DFT results

Calculations on the reaction O-Mn(C5H5)* + H2S → O-Mn(SH)* + CpH (co-reactant's ligand exchange; following O-H* + MnCp2 → O-Mn(C5H5)* + CpH; the grafted Mn is bonded to one O and one OH of the surface) on α-cristobalite SiO2(101) with 4.9 single silanols per nm² (1.63 nm² cell) with rev-vdW-DF2//r²SCAN+rVV10 (remark: r2SCAN+rVV10 missed its lab check on barriers; the reference surface isn't in its lowest form; the reference surface relaxed to a lower form) yield an energy barrier measured from the adsorbed state of 0.34 eV, an apparent activation energy (TS relative to the separated reactants) of -0.11 eV, a backward barrier from the adsorbed products of 0.76 eV and an energetic span δE, max(Ej − Ei) with state j after state i, desorption included of 0.73 eV. With r²SCAN+rVV10, we obtain for the reaction SiH2Cl* → SiH2* + Cl* (decomposition of an adsorbed fragment; the group's Cl moves to a surface Ge atom that is three or more bonds from its site, and its Si atom bonds to a surface Ge atom that is two bonds from its site) at the two atoms of one dimer (Ge-SiH2Cl and Ge-Cl) on otherwise clean Ge(001)-2×1 with an in-plane strain of +1.5% (2.64 nm² simulation cell) (remark: this method missed its lab check on barriers; a state with two lone dangling bonds may have a lower, spin-polarized form; may be too high, as neighbouring dimers tilt alike at a saddle) an Ea of 1.09 eV and a reverse barrier of 0.76 eV.